α-cristobalite SiO2(101) surface with 4.9 single silanol groups/nm², reaction O-Al(NMe2)2* + NH3 → O-Al(NH2)(NMe2)* + HNMe2 (co-reactant's ligand exchange; following O-H* + Al(NMe2)3 → O-Al(NMe2)2* + HNMe2; the grafted Al is bonded to one O and one OH of the surface), simulation cell of area 1.63 nm² by r2SCAN+rVV10 (remark: the saddle covers only a later part of the step; charges from the smooth valence density) -> net Bader charge of the reacting O at the TS -1.53 e, net Bader charge of the reacting Al at the TS 2.44 e